crystal	space group	theory	mean Bader charge (C) [e]	mean Bader charge (H) [e]	mean Bader charge (S) [e]
C₅H₆S₄	C2/c	r²SCAN+rVV10	-0.19	0.06	0.15